Computed values

trigonal HfZrSnSe6 (No. 149), -1.5% biaxial strain in the (0001) plane, other dimensions held | HSE06+D3(BJ) | calculated min. direct gap 0.639 eV | half-trace of the in-plane stress tensor (compression negative) -2.338 GPa | total energy per atom referenced to zero strain 5.439 meV atom⁻¹